Calculations on Ca on Ga's site next to F on N's site in wurtzite GaN (P63mc) (charge +1, Cs symmetry) with r2SCAN meta-GGA yield a mean distance from F to 2 Ga neighbours (for the defect's F) of 2.123 Å and a net spin moment of 0 μB.